Computed values

r2SCAN linear response predicts that MnCoAl (I4mm, No. 107) (transition: Curie) has a mean-field Curie temperature from linear-response theory of 1569 K, a Weiss temperature from linear-response exchange parameters of 576 K, a spin-wave bandwidth (linear response) of 1001 meV and a linear-response spin-wave stiffness constant of 352 meV Å².